Calculated properties

According to r²SCAN, P substituting for Ti at the coincidence interface of C54 TiSi2(001) with Ru(0001) (most stable site, one solute atom per 0.79 nm², matched at 1:3 surface cells, rotated by 29.9°, Ru strained by 2% and 1.4%, with a the shortest axis and c the longest) (remark: an idealized interface, with no sites tried inside the Ru) has a shortest P-Ru distance from the solute of 2.32 Å, a shortest P-Si distance from the solute of 2.52 Å, a shortest P-Ti distance from the solute of 2.77 Å, a Bader charge of the P solute of -0.48 e and a Voronoi volume of the P solute of 13.7 Å³.